DFT results

crystal  space group  theory  cell volume per atom [A^3/atom]
Ba3Mg2As4  C2/m  r²SCAN+rVV10  29.3
YPt3Zn2  P6_3/mmc  DFT (r2SCAN)  16.9
RbSr2IO6  R-3  DFT (r2SCAN)  16.5
RbCu2OsCl8  P-1  r²SCAN+U+rVV10  25.0